Crystal, Symmetry, Method, Formation enthalpy [eV/atom]
ZnPtC6N6, Fm-3m, r2SCAN+rVV10, 0.32
HfFe2N3, R3m, DFT (r2SCAN), -0.73